DFT results

According to r²SCAN+rVV10, Cs₂Se₂ (cesium selenide) (No. 71) has a ΔEf of -1.14 eV/atom. At the LDA level, Li₂S (lithium sulfide) (No. 129) shows an absorption length at 30.4 nm (TDDFT) of 651.8 nm, an absorption length at 58.4 nm (TDDFT) of 29.8 nm, a TDDFT reflectance at 30.4 nm of 0.08 %, a TDDFT reflectance at 58.4 nm of 3.9 % and an optical penetration depth at 30.4 nm divided by that at 58.4 nm of 21.9. According to r²SCAN+rVV10, AgScS₂ (silver scandium sulfide) (No. 186) has a wavenumber of the lowest optical phonon at the Γ point of 27 cm^-1 and a highest Γ-point phonon frequency including LO–TO splitting of 374 cm^-1. According to r2SCAN, TlBa₂AgTe₄ (thallium barium silver telluride) (No. 121) has an electronic dielectric constant of 10.04, a wavenumber of the lowest optical phonon at the Γ point of 34 cm^-1, a highest Γ-point phonon frequency including LO–TO splitting of 150 cm^-1, an average Tl BEC of 3.13 e and a refractive index for light polarised along the slowest principal axis of 3.42. According to r²SCAN, of the electrons alone, at long wavelengths, Na2SiS3 (Cmc21) has an index of refraction (n) of 1.876 and a n_max − n_min of 0.077. At the HSE06 level, CsCa(N₃)Cl₂ (No. 62) shows a calculated smallest direct band-gap energy Eg,dir of 6.03 eV. At the r2SCAN level, intermetallic CaMgPd₅ (No. 119) shows a ΔEf of -0.52 eV/atom. According to HSE06, KCd4P3 (R-3m) has a calculated band gap Eg of 0.61 eV. According to r²SCAN+rVV10, LiCaAlN₂ (lithium calcium aluminum nitride) (No. 14) has a ΔEf of -1.27 eV/atom. According to r²SCAN+rVV10, ScNiP (Pnma) has a net spin moment of 0.00 Bohr magnetons per atom. At the r²SCAN+rVV10 level, Bi₂Se₃ (bismuth selenide) (No. 71) shows a wavenumber of the softest optical phonon of -28 cm^-1 and a highest Γ-point phonon frequency including LO–TO splitting of 179 cm^-1. According to r2SCAN, NaAlF₄ (sodium aluminum fluoride) (No. 14) (remark: without LO-TO splitting) has a maximum zone-center phonon frequency (no LO-TO splitting) of 728 cm^-1. According to r²SCAN+rVV10, Na(H2S)(SeH) (C2/m) has a net spin moment of 0.00 Bohr magnetons per atom. At the r2SCAN level, Pb(HCO₂)₂ (No. 18) shows a ΔEf of -1.03 eV/atom. According to r2SCAN, Sc₂Se₃ (scandium selenide) (No. 148) (remark: without LO-TO splitting) has a maximum zone-center phonon frequency (no LO-TO splitting) of 338 cm^-1. At the r2SCAN level, Pt₂B (platinum boride) (No. 123) (treated as non-magnetic) shows a volume of 13.3 A^3/atom. According to r2SCAN, ThNiRhH (thorium nickel rhodium hydride) (No. 187) (remark: the magnetic order is undecided) has a net spin moment of 0.00 Bohr magnetons per atom. At the HSE06 level, ScTaO₃F₂ (No. 32) shows a calculated smallest direct band-gap energy Eg,dir of 5.02 eV and a calculated band gap with SOC of 4.24 eV. Experiment gives NbSbO4 (Pna21) a band gap of 3.12 eV (powder). At the PBEsol level, stibiocolumbite (NbSbO₄) shows a calculated smallest direct band-gap energy Eg,dir of 2.71 eV. In the lab, H2SeO4 (orthorhombic, P212121) shows a formation enthalpy of -538.1 kJ/mol (298.15 K). According to r²SCAN+rVV10, H2SeO4 (P-4) has a ΔEf of -0.74 eV/atom. According to HSE06, KGeTaS5 (P1) has a calculated smallest direct band-gap energy Eg,dir of 2.09 eV and a calculated band gap with SOC of 2.06 eV. At the r2SCAN level, BeHfSe₃ (beryllium hafnium selenide) (No. 36) shows an electronic dielectric constant of 7.99. At the r2SCAN level, Lu₃ScPb₂Te₂ (lutetium scandium lead telluride) (No. 156) shows a ΔEf of -0.98 eV/atom. At the PBEsol level, Y₂ZnSi₃ (yttrium zinc silicide) (No. 187) shows a mass density of 4.90 g/cm³ and a N(EF) of 0.15 per eV per atom. According to PBEsol, Ca₂Cd₅Si (calcium cadmium silicide) (No. 123) has a mass density of 6.21 g/cm³ and a N(EF) of 0.43 per eV per atom. According to r²SCAN+rVV10, NaSnP (sodium tin phosphide) (No. 186) (remark: without LO-TO splitting) has a maximum zone-center phonon frequency (no LO-TO splitting) of 326 cm^-1. At the r2SCAN level, Ti₃C₂N (No. 194) shows a mass density of 5.06 g/cm³, a cohesive energy of 6.95 eV/atom and a N(EF) of 0.287 per eV per atom. At the PBEsol level, SrNi₂Si (strontium nickel silicide) (No. 194) shows an electrical resistivity at 300 K of 12.2 μΩ cm. When PtTe2 (P-3m1) is measured, the density is 9.8 g/cm³ (CdI2 type, single crystal, slightly Pt-deficient, trace S, hydrostatic weighing). According to r²SCAN+rVV10, 1T-PtTe₂ has a mass density of 9.97 g/cm³, an energy relative to the most stable decomposition products of -80 meV per atom, a cohesive energy of 4.14 eV/atom and a N(EF) of 0.40 per eV per atom. According to r2SCAN, RbBa₂LuSi₂O₈ (No. 15) has a mass density of 5.52 g/cm³, an energy relative to the most stable decomposition products of -3 meV per atom and a cohesive energy of 6.17 eV/atom. According to r2SCAN, SrCaSi (strontium calcium silicide) (No. 62) has a low-frequency dielectric constant of 24.6. At the r²SCAN+rVV10 level, Nb₄C₂PBr₂ (No. 160) shows a mass density of 6.68 g/cm³, an energy relative to the most stable decomposition products of 36 meV per atom, a cohesive energy of 6.35 eV/atom and a N(EF) of 0.31 per eV per atom.